Computed values

We ran r2SCAN on Mg2Ni9Sc (space group R-3m, no. 166) and found that its magnetic moment is 0.24 μB/atom.

We ran HLE16 on FInO3Se (space group P-1, no. 2) and found that its calculated band gap is 4.04 eV.

We ran r2SCAN on CuP3PbSi (space group Cm, no. 8) and found that its mean distance from the Pb site to its 4 nearest neighbours is 2.625 Å.

We ran BEEF-vdW on Co4Pd4PtRu4 (space group I4/m) (on the lattice of Co4Pd4PtNi4) and found that its density of states within about 0.4 eV of the Fermi level is 1.220 states/eV per atom, its spin polarisation near the Fermi level is -23.63 % and its largest spin moment on one atom is 1.398 μB.

We ran TASK on V2MoO8 (space group Cmm2) (+0.75% uniaxial strain along [100]) and found that its calculated smallest direct gap is 1.881 eV.

When AlCu4Li (space group C2/m, no. 12) (ε_[001] = -1%, uniaxial) is calculated with r2SCAN, the volume is 12.0 Å³/atom.

When Ga5In2P6Sb (space group R3m, no. 160) (+2.25% equibiaxial strain in (0001)) is calculated with GW (G0W0@r2SCAN), the calculated band gap is 0.83 eV.

We ran GFN1-xTB (tight binding) on AsIn2P (space group Pm, no. 6) and found that its bulk modulus is 60 GPa.

When BaCoO2 (space group Cmme) (+1.5% biaxial strain in the (010) plane) is calculated with PBEsol, the longest distance from Ba to its first shell of neighbours is 3.289 Å and the strain normal to the (010) plane is -0.952 %.

We ran PBEsol on MgZn2Te3 (space group I-4m2) (remark: without LO-TO splitting) and found that its highest zone-center phonon is 285 cm-1.

When HgRb2Se4Sn (space group I-42m, no. 121) is calculated with SevenNet-l3i5 (machine-learned potential), the formation energy is -0.74 eV/atom.

When TcF6 (technetium hexafluoride) (space group P-31m, no. 162) is calculated with rev-vdW-DF2, the volume is 13.7 Å³/atom.

When Ru4Ta5W (space group P4/mmm, no. 123) is calculated with PBEsol, the lowest optical phonon at the zone centre (negative if imaginary) is 48.29 cm⁻¹.

When AlGaK4Li2P4 (space group I222, no. 23) (-0.75% equibiaxial strain in (001)) is calculated with HSE06, the volume is 22.9 Å³/atom.

We ran GW (G0W0@PBEsol) on O6SbSr2Ta (space group R-3, no. 148) (at p = 6 GPa) and found that its calculated band gap is 2.10 eV.

When SSn3 (space group P6322, no. 182) is calculated with mBEEF, the volume is 27.3 Å³/atom.